We ran r²SCAN+rVV10 on Sr<sub>7</sub>In<sub>3</sub>N<sub>2</sub> (Cmmm, no. 65) and found that its calculated density is 4.63 g/cm3, its ΔE vs. competing phases is 19 meV per atom, its cohesive energy (E<sub>coh</sub>) is 3.25 eV atom⁻¹ and its D(E<sub>F</sub>) is 0.51 per eV per atom.